Calculated properties

r2SCAN+U predicts that CuTiO3 (P-1) has a density of 5.01 g/cm³ and an energy above competing phases of 55 meV/atom.
r2SCAN predicts that the scandium germanide Sc2Ge (No. 139) has a density of 3.94 g/cm³, an energy above competing phases of 265 meV/atom, a cohesive energy of 4.53 eV/atom and a states at Fermi level of 0.74 per eV per atom.
r2SCAN+rVV10 predicts that ZrWTe4 (P-1) has a density of 7.28 g/cm³, an energy above competing phases of 18 meV/atom, a cohesive energy of 4.63 eV/atom and a states at Fermi level of 0.17 per eV per atom.
r2SCAN predicts that CuIn2Si2N5 (No. 166) has a density of 6.04 g/cm³, an energy above competing phases of 341 meV/atom and a cohesive energy of 4.50 eV/atom.
r2SCAN predicts that the tungsten technetium carbide WTc3C2 (No. 187) has a density of 12.01 g/cm³, an energy above competing phases of 47 meV/atom, a cohesive energy of 7.05 eV/atom and a states at Fermi level of 0.36 per eV per atom.
In the lab, As2Te3 (C2/m) shows a density of 6 g/cm³ (300 K) and a cohesive energy of 2.64 eV per atom (heats of formation). r2SCAN+rVV10 predicts that As2Te3 (No. 161) has a density of 5.23 g/cm³, an energy above competing phases of 69 meV/atom and a cohesive energy of 2.67 eV/atom.
r2SCAN predicts that the calcium yttrium antimonide Ca3Y2Sb4 (No. 2) has a density of 4.82 g/cm³, an energy above competing phases of 23 meV/atom and a cohesive energy of 4.04 eV/atom.
r2SCAN+U gives BaPbCr2O5 (P-1) a density of 6.48 g/cm³ and an energy above competing phases of 67 meV/atom.